| formula | theory | remark | energy change on moving the defect from bulk IrAl to the boundary (negative if energetically favourable) [eV] |
|---|---|---|---|
| diffusion of the pair of substitutional W and a vacancy on Al sites along the Σ3 (111)[1-10] symmetric tilt grain boundary in CsCl-type IrAl | GGA-PBEsol | not checked against measurements | -0.78 |